Relaxed structures from a DFT study of the reaction Si2Cl6* → SiCl2SiCl3* + Cl* on Si-terminated NbSi2(10-12) precovered with 13.7 F per nm²

They can include metastable forms and reference structures, such as a clean host or a free molecule. Learned potentials proposed many of the starting structures, and made any amorphous part.

A slab (F21Nb27Si60), relaxed in rev-vdW-DF2 with the first 45 atoms held:
108
Lattice="14.3393 0 0 -4.658 10.7008 0 0 0 27.5" pbc="T T F"
Si 10.837 1.617 6
Si 6.56 2.243 6.037
Si -0.275 5.184 6
Si 9.787 5.81 6.037
Si 2.952 8.751 6
Si -1.325 9.377 6.037
Si 13.782 0.504 6.487
Si 2.67 4.071 6.487
Si 5.897 7.638 6.487
Nb 8.364 0.541 6.881
Si 4.105 1.081 6.863
Nb 11.592 4.108 6.881
Si 7.332 4.648 6.863
Nb 0.479 7.674 6.881
Si 10.559 8.215 6.863
Nb 0.284 2.986 7.313
Nb 3.511 6.553 7.313
Nb 6.738 10.12 7.313
Nb 1.702 0.082 7.744
Nb 4.929 3.648 7.744
Nb 8.156 7.215 7.744
Si 9.119 3.031 7.763
Si -1.993 6.598 7.763
Si 1.234 10.165 7.763
Si 12.238 1.901 8.138
Si 1.126 5.468 8.138
Si 4.353 9.035 8.138
Si 6.803 2.023 8.588
Si 2.526 2.649 8.626
Si 10.03 5.59 8.588
Si 5.753 6.216 8.626
Si -1.082 9.157 8.588
Si 8.981 9.783 8.626
Si 9.748 0.911 9.076
Si -1.364 4.478 9.076
Si 1.863 8.045 9.076
Nb 4.331 0.947 9.47
Si 0.071 1.487 9.451
Nb 7.558 4.514 9.47
Si 3.298 5.054 9.451
Nb 10.785 8.081 9.47
Si 6.525 8.621 9.451
Nb 10.589 3.393 9.901
Nb -0.523 6.96 9.901
Nb 2.704 10.526 9.901
Nb 11.997 0.469 10.238
Nb 4.088 7.6 10.246
Si 5.106 3.405 10.322
Nb 0.909 4.056 10.314
Si 8.312 7.031 10.401
Si -2.819 10.566 10.387
Si 8.226 2.297 10.677
Si 11.467 5.851 10.725
Si 0.38 9.436 10.749
Si 1.748 6.615 11.145
Si 2.818 2.44 11.156
Si 6.01 6.05 11.191
Si 12.846 3.035 11.277
Si 9.203 9.575 11.27
Si 4.947 10.165 11.252
Si 5.711 1.344 11.642
Si 8.992 4.932 11.638
Si -2.083 8.462 11.605
Nb 3.586 4.902 12.016
Si 10.463 1.824 12.089
Si -0.717 5.473 12.126
Si 2.558 8.966 12.092
Nb 6.689 8.466 12.16
Nb 0.287 1.353 12.252
Nb 3.442 0.224 12.428
Nb 6.564 3.813 12.381
Nb 9.873 7.352 12.466
Si 12.244 0.229 12.791
Nb 7.948 0.831 12.805
Si 4.335 7.337 12.794
Si 1.215 3.961 12.871
Nb 11.213 4.388 12.906
Nb 0.16 7.997 12.874
Si 8.842 3.123 13.357
F 4.808 3.914 13.521
Si -2.218 6.813 13.64
Si 2.727 2.273 13.701
Si 2.025 6.282 13.732
F 6.848 5.272 14.13
Si 7.325 6.899 14.172
F 9.84 8.893 14.237
F -2.28 9.896 14.243
Si -3.859 10.453 14.223
F 9.236 0.026 14.419
F 12.272 3.286 14.416
F 8.962 6.534 14.389
Si 5.617 9.367 14.444
Si 5.029 0.006 14.495
Si -0.764 2.208 14.542
F 6.578 0.688 14.596
F 9.666 3.876 14.615
F -1.211 7.655 14.69
F 11.804 5.625 14.799
F 0.911 9.126 14.758
F 2.946 2.727 15.227
F 4.52 8.416 15.194
F 2.328 6.052 15.302
F 12.776 1.233 15.54
F 0.137 3.09 15.543
F 6.957 7.144 15.71
F 6.545 9.826 15.658
F 0.718 0.069 15.79
F 4.508 0.345 15.965
